First-principles data

Task: estimate the rev-vdW-DF2//r2SCAN+rVV10 result for the reaction O-H* + Ru(EtCp)2 → O-Ru(EtCp)* + EtCpH (Ru(EtCp)2 = bis(ethylcyclopentadienyl)ruthenium) at a full inhibitor layer of (dimethylamino)trimethylsilane (bound by SiMe3(NMe2) + H* → SiC3H9* + C2H7N; 2.0 per nm²) on β-phase Si<sub>3</sub>N<sub>4</sub>(0001) covered by 6.0 OH and 6.0 NH per nm² (1.50 nm² periodic slab model) (remark: not checked against measurements; the slab has a lower form).
Answer: ΔE<sub>rxn</sub> (separated reactants → adsorbed products) 2.66 eV and ΔE, separated reactants → separated products 2.66 eV

Q: What does r2SCAN+rVV10 give for Ni lattice-matched in-plane to an Ir(100) substrate (3 atomic layers thick)?
A: The E<sub>vac</sub> − E<sub>F</sub> is 4.73 eV, the nearest-neighbor distance from the first layer to substrate Ir is 2.57 Å, the QTAIM (Bader) charge per atom of the first layer is 0.14 e, the absolute Hirshfeld spin moment per atom of the top layer is 0.86 Bohr magnetons and the top-layer d-band centroid relative to the Fermi energy is -1.57 eV.